Computed values

Cd$_2$Sn$_2$SiO$_8$ (space group C2/m, No. 12)
functional: r2SCAN
electron effective mass: 0.25 m_e

MgZrN$_2$ (magnesium zirconium nitride) (space group I4$_1$/amd, No. 141)
functional: PBEsol
electron effective mass: 0.24 m_e

HfTiO4 (space group Pc)
functional: PBEsol
electron effective mass: 1.90 m_e

AgPO3 (space group R-3), on the lattice of AgVO3
functional: r2SCAN
electron effective mass: 0.26 m_e

Ga$_2$STe$_2$ (space group Imm2, No. 44), +1.5% biaxial strain in the (100) plane
functional: TASK
electron effective mass: 0.36 m_e

Ba$_2$PbS$_3$ (barium lead sulfide) (space group P$\bar{3}$m1, No. 164)
functional: r2SCAN+D3(BJ)
electron effective mass: 0.39 m_e

ordered Y$_2$Hf$_{1.5}$Zr$_{1.5}$O$_9$ (space group Cm, No. 8)
functional: PBEsol
electron effective mass: 0.92 m_e

CH$_3$Cl$_3$Sn (space group Pnma, No. 62)
functional: rVV10
electron effective mass: 0.67 m_e

α-B (space group R$\bar{3}$m, No. 166), +1.6% biaxial strain in the (11-20) plane
functional: HSE06
electron effective mass: 0.63 m_e
lab value: unstrained B (β-rhombohedral, R-3m): electron mass 4.5 m_e

Sc6MoO12 (space group R-3)
functional: r2SCAN
remark: doubtful
electron effective mass: 4.58 m_e

MgY$_2$SnO$_6$ (magnesium yttrium tin oxide) (space group P$\bar{6}$m2, No. 187)
functional: SG4
electron effective mass: 0.56 m_e

cubic CsPbCl$_3$, -1% biaxial strain in the (001) plane
functional: SCAN
electron effective mass: 0.27 m_e

SrAg$_2$Se$_2$ (strontium silver selenide) (space group C2/c, No. 15)
functional: mTASK
electron effective mass: 0.27 m_e

C$_2$H$_7$N$_3$O$_2$ (space group P$\bar{1}$, No. 2), at 1 GPa
functional: r2SCAN+D3(BJ)
electron effective mass: 3.00 m_e

SnSi$_5$C$_6$ (space group R3, No. 146)
functional: LDA
electron effective mass: 0.38 m_e

Cu$_2$TiSe$_2$Te (space group Imm2, No. 44), +3% biaxial strain in the (001) plane, other dimensions held
functional: PBEsol
remark: doubtful: the gap is so narrow that the bands may be inverted
electron effective mass: 1.89 m_e

HAlSO$_5$ (space group C2/c, No. 15)
functional: r2SCAN
electron effective mass: 0.49 m_e

Ga$_7$P$_2$As$_4$Sb (space group R3m, No. 160)
functional: HSE06
electron effective mass: 0.07 m_e

CaSnSb$_2$O$_8$ (space group C2/m, No. 12)
functional: SCAN
electron effective mass: 0.26 m_e

C4O2Se4 (space group P21/c), on the lattice of C4O2S4
functional: HSE06+D3
electron effective mass: 2.51 m_e

CsRbWO$_4$ (cesium rubidium tungsten oxide) (space group I$\bar{4}$, No. 82), on the lattice of CsRbOsO4
functional: r2SCAN
electron effective mass: 0.66 m_e

Sr$_3$Al$_3$Si$_2$SbO$_{14}$ (space group P321, No. 150)
functional: TASK
electron effective mass: 0.78 m_e

HfSeI$_2$ (space group R3m, No. 160)
functional: HSE06
electron effective mass: 1.79 m_e

Pb$_2$H$_2$Cl$_4$ (space group P2$_1$/c, No. 14)
functional: rev-vdW-DF2
electron effective mass: 0.73 m_e